Calculated properties

Formula & System & Theory & Remark & Result \\
\hline
gallium-doped wurtzite Zn0.67Mg0.33O (8.33% of the cation sites) with 4.17% compensating cation vacancies & zero stress, one Zn26Mg16Ga4O48 SQS supercell, best unconstrained minimum-energy path found for switching 48 f.u. & LDA & not checked against measurements & ferroelectric switching energy barrier 16.2 meV per formula unit \\
wurtzite BeO with Mg on 8.33% of the cation sites & stress-free, one quasi-random Be44Mg4O48 cell, uniform polarization reversal through the layered hexagonal structure & r2SCAN+rVV10 & not checked against measurements & ferroelectric switching energy barrier 270.2 meV per formula unit; relative energy of the reversed state (initial state = 0, dopants not redistributed) 0.3 meV per formula unit \\
Sc/V co-substituted Pca2₁ ZrO2 (Sc on 3.12% of cation sites, V on 3.12% of cation sites) & zero stress, one Zr30ScVO64 SQS supercell, best unconstrained minimum-energy path found for switching 32 f.u. & r2SCAN & not checked against measurements; its saddle is one of uniform reversal & ferroelectric switching energy barrier 21.7 meV per formula unit \\
wurtzite Al0.67Sc0.33N with Hf on 8.33% of the cation sites and C on 8.33% of the anion sites & zero stress, one Al28Sc16Hf4C4N44 SQS supercell, best unconstrained minimum-energy path found for switching 48 f.u. & LDA & not checked against measurements & ferroelectric switching energy barrier 30.8 meV per formula unit \\
Pca21 ZrO2 with S replacing 3.12% of the anions & stress-free Zr32O62S2 supercell, uniform ferroelectric switching through the tetragonal phase & LDA & not checked against measurements; the tetragonal structure is distorted & ferroelectric switching energy barrier 84.7 meV per formula unit; relative energy of the reversed state (initial state = 0, dopants not redistributed) 0.0 meV per formula unit; spontaneous polarization P_s (half the switched charge along c) 62.7 μC/cm2 \\
polar orthorhombic (Pca21) HfO2 with La on 6.25% of the cation sites and compensating vacancies on 1.56% of the O sites & (111) film at -2% biaxial strain, one quasi-random Hf30La2O63 cell, uniform polarization reversal through the tetragonal structure & PBEsol & not checked against measurements & ferroelectric switching energy barrier 63.6 meV per formula unit; relative energy of the reversed state (initial state = 0, dopants not redistributed) 48.9 meV per formula unit; spontaneous polarization P_s (half the switched charge along c) 49.4 μC/cm2 \\
Ba/Nb co-substituted Pca2₁ Hf0.5Zr0.5O2 (Ba on 6.25% of cation sites, Nb on 12.5% of cation sites) & mechanically free, single SQS configuration Hf13Zr13Nb4Ba2O64, uniform polarization flip, spacer layers turn polar and polar layers turn into spacers & r2SCAN & not checked against measurements; another path to the same state is lower & ferroelectric switching energy barrier 35.9 meV per formula unit \\
HfO2:Eu (Pca2₁, 6.25% cation-site substitution, 1.56% of O sites vacant for charge balance) & cell relaxed to zero stress, single Hf30Eu2O63 SQS, all units switched together through Pbcm, oxygen penetrating the cation planes & r2SCAN & not checked against measurements & ferroelectric switching energy barrier 169.9 meV per formula unit; relative energy of the reversed state (initial state = 0, dopants not redistributed) 4.2 meV per formula unit; spontaneous polarization P_s (half the switched charge along c) 68.2 μC/cm2 \\
Hf0.5Zr0.5O2:Sc (Pca2₁, 12.5% cation-site substitution, 3.12% of O sites vacant for charge balance) & (111) film, +2% biaxial strain, Hf14Zr14Sc4O62 SQS cell, homogeneous polarization switching with polar and spacer layers interchanged & r2SCAN+rVV10 & not checked against measurements; the polar phase is strongly distorted & ferroelectric switching energy barrier 22.3 meV per formula unit; relative energy of the reversed state (initial state = 0, dopants not redistributed) 14.7 meV per formula unit; spontaneous polarization P_s (half the switched charge along c) 34.6 μC/cm2; spontaneous polarization along the film normal 19.6 μC/cm2 \\
Ba/Ta co-substituted Pca2₁ HfO2 (Ba on 3.12% of cation sites, Ta on 6.25% of cation sites) & cell relaxed to zero stress, single Hf29Ta2BaO64 SQS, all units switched together through Pbcm, oxygen penetrating the cation planes & HSE06 on r2SCAN+rVV10 geometries & not checked against measurements & ferroelectric switching energy barrier 174.1 meV per formula unit \\
noncentrosymmetric orthorhombic Pca2₁ polymorph of ZrO2 & (011) film at +3% in-plane biaxial strain, single-domain switching, cross-plane oxygen motion through Pbcm & HSE06 on r2SCAN+rVV10 geometries & not checked against measurements & ferroelectric switching energy barrier 169.1 meV per formula unit \\
Ca and Ge co-doped wurtzite GaN (25% and 25% of cation sites, respectively) & zero stress, single Ga24Ca12Ge12N48 SQS, homogeneous polarization switching via the nonpolar h-BN-like phase & PBEsol & not checked against measurements & ferroelectric switching energy barrier 307.5 meV per formula unit; relative energy of the reversed state (initial state = 0, dopants not redistributed) 8.0 meV per formula unit; spontaneous polarization P_s (half the switched charge along c) 118.3 μC/cm2 \\
Sr and Sn co-doped wurtzite GaN (12.5% and 12.5% of cation sites, respectively) & zero stress, one Ga36Sr6Sn6N48 SQS supercell, best unconstrained minimum-energy path found for switching 48 f.u. & HSE06 on r2SCAN+rVV10 geometries & not checked against measurements & ferroelectric switching energy barrier 75.8 meV per formula unit \\
wurtzite AlN with B on 4.17% of the cation sites and Lu on 4.17% of the cation sites & stress-free, one quasi-random Al44B2Lu2N48 cell, uniform polarization reversal through the layered hexagonal structure & r2SCAN+rVV10 & not checked against measurements & ferroelectric switching energy barrier 252.7 meV per formula unit; relative energy of the reversed state (initial state = 0, dopants not redistributed) -4.0 meV per formula unit; spontaneous polarization P_s (half the switched charge along c) 134.6 μC/cm2 \\
Hf0.5Zr0.5O2:Lu (Pca2₁, 6.25% cation-site substitution, 1.56% of O sites vacant for charge balance) & (111) layer, +2% biaxial strain, one quasi-random Hf15Zr15Lu2O63 structure, lowest polarization-inversion path found with no constraint on the path, 32 formula units & PBEsol & not checked against measurements & ferroelectric switching energy barrier 21.0 meV per formula unit \\
wurtzite GaN with Sr on 8.33% of the cation sites and Ge on 8.33% of the cation sites & stress-free, one quasi-random Ga40Sr4Ge4N48 cell, uniform polarization reversal through the layered hexagonal structure & r2SCAN & not checked against measurements & ferroelectric switching energy barrier 462.3 meV per formula unit; relative energy of the reversed state (initial state = 0, dopants not redistributed) 3.2 meV per formula unit; spontaneous polarization P_s (half the switched charge along c) 129.1 μC/cm2 \\